Calculated properties

According to r²SCAN+SOC, V4OF11 [C2, no. 5] has a total spin magnetisation (μ₀M_spin) of 0.41 T.

According to r2SCAN, Ba3ZnSn3 intermetallic [C2/m, no. 12] has a ΔEf of -0.7 eV/atom.